Simulation summary

harmonic transition-state theory on RPBE//rev-vdW-DF2 predicts that the elementary step CH3OH* → CH3* + OH* over Rh(111) at an (EtCp) precoverage of 1.9 per nm² (surface cell area 1.57 nm²) has a log10 of the forward rate constant in s⁻¹ (200 °C) of -11.6, a log10 of the forward rate constant in s⁻¹ (300 °C) of -7.5, a log10 of the forward rate constant in s⁻¹ (400 °C) of -4.5, a log10 of the backward rate constant in s⁻¹ (300 °C, per site at unit coverages) of -4.4 and a log10 of the reaction probability per collision from the gas (300 °C, if the layer doesn't block it) of -23.4. PBEsol on r²SCAN geometries gives dissolved Sn in TaN [P-6m2] (rich limits set by the pure elements or spontaneous vacancies, ignoring other compounds) (remark: not checked against measurements; this route is in doubt) an equilibrium activation energy of diffusion as an interstitial, from its most stable site (Ta-rich) of 13.81 eV and an equilibrium activation energy of diffusion as an interstitial, from its most stable site (N-rich) of 16.48 eV. HSE06 ΔSCF on r²SCAN+rVV10 geometries gives a Cl atom (bonded to Al of the surface; accepting 2 H bonds from O) of reacted SiCl4 (split into Cl3Si (on O) and Cl (on Al)) on hydroxylated α-Al2O3(1-102) surface with 4.1 terminal and 4.1 bridging OH groups per nm² (coverage 0.82 × 10¹⁴ cm⁻²) (remark: not checked against measurements; other products may be lower) a core-level Cl 2p3/2 binding-energy shift (relative to Cl bonded to Si in gaseous SiCl4) of -2.82 eV. harmonic transition-state theory on r²SCAN+rVV10//rev-vdW-DF2 gives CH3CH(CH3)OH* dissociation to CH3CH(CH2)OH* + H* on Cl/Mo(110) with 8.0 Cl atoms/nm² (surface cell area 1.12 nm²) (remark: the same calculation in rev-vdW-DF2 missed its lab check on clean surfaces' barriers; the barrier may be too high, as the path starts above the reactants' lowest state; the layer rearranges into a higher form than its reference, and a lower one may exist; may be too fast, as any rise to the separated fragments isn't counted) a log10 of the reaction probability per collision from the gas (300 °C, if the layer doesn't block it) of -14.0. r²SCAN+rVV10 gives the reaction Si-H + H2 → Si-H + H2 of one molecule with one Si-H bond in silicon-rich hydrogenated amorphous silicon nitride (SiN:H) with 13% H (modelled as Si52N56H16) (at one 1.46 Å bond picked as typical, with the attacked Si bonded to 1 H, 2 N and 1 Si, and the leaving H to 1 Si) (remark: the glass is a bond-switching model; an exchange, so it measures only a rearrangement of the glass) a zero-point correction to the reaction energy (from the free gas and the empty glass, with the by-product removed to the gas) of 0.00 eV. DFT-r2SCAN predicts that an O atom (bonded to 2 Ga and 1 Zn; 3.29 Å from the defect) at an O vacancy (charge 0; the missing O was bonded to 1 Ga and 3 Zn; nearest metals Zn at 1.4 Å, Ga at 1.7 Å, Zn at 2.5 Å, Zn at 2.7 Å and Zn at 2.8 Å) in amorphous ternary oxide containing gallium and zinc in a mole ratio of 1 to 2 (remark: not checked against measurements; a learned potential made the glass; with the core hole its sign may differ) has an initial-state O 1s binding-energy shift (relative to its element's mean in the defect-free film) of 0.21 eV and an initial-state O 1s binding-energy shift (relative to the same atom without the defect) of -0.09 eV. DFT-PBEsol gives the band of the O-H stretch of OH bonded to Ga (one mode per cell) at the reacting site before the step O-HfCl3* + H2O → O-HfCl2(OH)* + HCl (earlier: HfCl4 binds at O-H and loses Cl as HCl) on amorphous InGaZnO4 with 6.9 OH per nm² (1.2 nm² cell) (remark: not checked against measurements; one small patch, and a learned potential made the glass; other bonds also changed, which the equation doesn't show; rough, from few k-points) an infrared intensity (per cell, summed over both in-plane directions) of 15 km/mol. r²SCAN-D4/SMD//B3LYP-D4 predicts that Al-O bond breaking by HCl(aq) in Al2O3 modeled as an Al(OH)2(H2O)-OAl(OH)2(H2O) cluster (3 additional explicit water molecules, 1 M preassociated etchant, incoming ligand binds to the metal first) (remark: this method missed its lab check; the change with temperature is unreliable; the vibrations don't confirm a saddle; the metal has fewer neighbors than in many solids, so may react far more easily than its film; the metal may hold too few waters; ωB97M-V's barriers on metals are below measured ones; forms with a further bridge, which can be much lower, were left out) has a log10 of the Eyring rate per bond in s⁻¹ (80 °C, 1 mol/L of preassociated etchant) of 4.9. LAK on r²SCAN geometries predicts that a Ga atom (bonded to 4 O; 3.01 Å from the defect) at interstitial H (charge -1; as H on metal; nearest metals Ga at 1.6 Å, Ga at 2.0 Å, Ga at 2.9 Å, Ga at 3.0 Å and In at 3.1 Å) in amorphous ternary oxide containing indium and gallium in a mole ratio of 1 to 2 (remark: such values missed their lab check; a learned potential made the glass; usually not the lowest form at this charge) has a quadrupole coupling C_Q of ⁷¹Ga of 12.8 MHz. LAK on r²SCAN geometries gives an In atom (bonded to 5 O; 2.89 Å from the defect) at an O vacancy holding two H (charge 0; as two H on metals; the missing O was bonded to 3 In; nearest metals In at 2.1 Å, In at 2.2 Å, In at 2.2 Å, In at 3.0 Å and In at 3.4 Å) in amorphous In-Ga-Zn oxide (In:Ga:Zn = 4:1:1) (remark: such values missed their lab check, which had only other elements; a learned potential made the glass) a quadrupole coupling C_Q of ¹¹⁵In of -144 MHz. RPBE//rev-vdW-DF2 predicts that the reaction Si2Cl6* → SiCl2SiCl3* + Cl* on Si-terminated CoSi2(111) precovered with 1.8 PF3 per nm² (1.12 nm² cell) (remark: the reactant is unbound in this method, so this means little) has an activation barrier from the adsorbed reactant of 1.45 eV. r²SCAN+rVV10//rev-vdW-DF2 gives adsorbed Ta(CH3)3Cl2 splitting into adsorbed Ta(CH3)2Cl2 and adsorbed CH3 on the Al-terminated (110) facet of Al3Ta, precovered with 3.6 CH3CH(CH2)CH3 nm⁻² (surface cell area 1.4 nm²) (remark: the same calculation in rev-vdW-DF2 missed its lab check on clean surfaces' barriers; it binds differently on the clean surface; DFT didn't follow the whole path; the clean surface's value is doubtful) an energy of the transition state less that on the clean surface, both relative to the gas of 0.82 eV. DFT-PBEsol gives perovskite BaZrO3 with 1 Bi for Ba and 1 Li for Ba in 8 formula units (lowest arrangement found, stress-free, space group P4mm, pseudocubic axes a ≤ b ≤ c) (remark: not checked against measurements) a lattice constant a of 4.167 Å, a lattice constant b of 4.167 Å, a lattice constant c of 4.175 Å, a volume per formula unit of 72.49 Å³ and a mean bond angle at the anions that join octahedra of 167.6 degrees. DFT-r2SCAN gives Ar trapped at a vacancy of Ti in TiSi [Pnma] (Ar next to 7 Si and 4 Ti) a vibrational energy ħω of Ar in the fixed host (lowest of three modes) of 22 meV, a vibrational energy ħω of Ar in the fixed host (middle of three modes) of 22 meV and a vibrational energy ħω of Ar in the fixed host (highest of three modes) of 36 meV. r²SCAN+rVV10 gives the band of the torsion of CH3 bonded to N (mixed with the skeletal bend at Si bonded to three C and N; one mode per cell) at the reacting site after the step SiMe3(NMe2) → SiMe3* + NMe2* on clean β-Si3N4(0001) surface (cell area 1.5 nm²) (remark: such values missed their lab check in r2SCAN+rVV10; the product may have lower forms; less sure, as it couples to atoms that were held) a harmonic wavenumber of 363 cm-1. r²SCAN+rVV10 predicts that the reaction NH3 → NH2* + H* (dissociative adsorption) on adsorbate-free MgO(100) (1.41 nm² surface cell) (remark: the saddle covers only part of the step; the saddle may be that of another motion) has a H-O distance at the transition state (a bond that the reaction forms) of 2.19 Å, a N-Mg distance at the transition state (a bond that the reaction forms) of 3.25 Å, a H-N distance at the transition state (a bond that the reaction breaks) of 1.02 Å and a lower bound on the transition state's imaginary frequency of 57 cm-1. ωB97M-V/SMD//B3LYP-D4 gives the reaction intermediate for cleavage of the Nb–O bond in NbO(OH)2-ONbO(OH)2 (Nb2O5 cluster model) by HF in aqueous solution (3 further explicit waters, etchant at 1 mol/L, a path on which the metal first binds the new group; at this point: with the bond whole and a new group other than water on the metal) a Nb-O Wiberg bond order (bond to the leaving group) of 0.92 and an intrinsic atomic orbital charge on the leaving O of -0.77 e. DFT-r2SCAN gives an O atom (bonded to 1 In, 1 Ga and 1 Zn; 3.83 Å from the defect) at an O vacancy holding one H (charge +1; as H on metal; the missing O was bonded to 1 In and 3 Zn; nearest metals Zn at 1.9 Å, Zn at 2.3 Å, Zn at 2.5 Å, In at 2.8 Å and Zn at 3.8 Å) in amorphous oxide with a metal composition of In:Ga:Zn = 2:1:2 (remark: not checked against measurements; a learned potential made the glass; without the cell's charged background, about 0.2 eV higher per unit of positive charge; with the core hole its sign may differ) an initial-state O 1s binding-energy shift (relative to its element's mean in the defect-free film) of -0.57 eV and an initial-state O 1s binding-energy shift (relative to the same atom without the defect) of -0.03 eV. RPBE//rev-vdW-DF2 predicts that the reaction H2O* → OH* + H* on Ir(111) precovered with 1.9 hfac per nm² (1.61 nm² cell, hfac: hexafluoroacetylacetonate) (remark: the layer rearranges into a higher form than its reference, and a lower one may exist) has a reverse activation barrier from the separately adsorbed products of 0.53 eV. LAK on r²SCAN geometries predicts that Zn2SnO4 (P4122) doped with 3.1×10^21 cm^-3 Mo on Zn sites (12.5% substitution) (charge-neutral periodic doping, site bonded to 6 oxygen atoms, cell fixed to the undoped r2SCAN lattice, no spin-orbit interaction) (remark: not checked against measurements) has a shift of the conduction band edge on doping (aligned at the host's cores) of -0.020 eV, a spectral weight kept by the conduction band edge of 97 %, a share of the conduction band edge on Mo of 2.2 % and a spin splitting of the conduction band edge (minority minus majority) of 0.060 eV. PBEsol (partly with r²SCAN force constants) + T-matrix and Boltzmann transport predicts that Pb on C's site in 3C-SiC [F-43m] (charge +3, 3 unpaired electrons, no free-carrier scattering, 1e20 defects/cm³) (remark: the same calculation in r2SCAN missed its lab check on dopants that give free carriers; leaves out scattering by the defect's spin or reorientation; from a small supercell, whose images affect the defect strongly) has a lattice thermal conductivity at 300 K (with only the defect's mass change) of 151 W/(m K). r²SCAN + T-matrix and Boltzmann transport gives fluorine on the selenium site in cubic zinc selenide (q = +1, F relaxed off-site, no electron–phonon scattering, defect density 1e20 cm⁻³) (remark: this method missed its lab check on dopants that give free carriers; the defect's scattering is probably a little low; rough, as a distortion around the defect is nearly unstable) a lattice thermal conductivity at 300 K (free paths limited by boundaries to 20 nm) of 3.03 W/(m K), a lattice thermal conductivity at 300 K (free paths limited by boundaries to 100 nm) of 4.73 W/(m K) and a lattice thermal conductivity at 300 K (free paths limited by boundaries to 1000 nm) of 6.57 W/(m K). HISS predicts that Cu on Zn's site next to a vacancy of Zn in wurtzite ZnO [P63mc] (net spin 3 μB at charge 0 and 2 μB at charge -1) (remark: such values missed their lab check) has a relaxation energy (charge 0, from the geometry of charge -1) of 0.92 eV, a Huang Rhys factor (charge 0, from the geometry of charge -1) of 29, an effective phonon energy (charge 0, along the 0/-1 configuration coordinate) of 27 meV, a relaxation energy (charge -1, from the geometry of charge 0) of 1.08 eV, a Huang Rhys factor (charge -1, from the geometry of charge 0) of 30 and an effective phonon energy (charge -1, along the 0/-1 configuration coordinate) of 33 meV. PBE0-D4//rev-vdW-DF2 predicts that solid Re(Et)O3 (molecular crystal, space group P21/c, 4 formula units per primitive cell) (remark: the same calculation in rev-vdW-DF2 missed its lab check on differences between like compounds; melting and decomposition are ignored; this method overstates metal-organics' vapor pressures, on average over tenfold) has a log10 of the vapor pressure in Pa (-50 °C) of -2.5, a log10 of the vapor pressure in Pa (0 °C) of 0.6, a log10 of the vapor pressure in Pa (25 °C) of 1.8, a log10 of the vapor pressure in Pa (50 °C) of 2.8 and a sublimation temperature at a vapor pressure of 1 Torr of 306 K.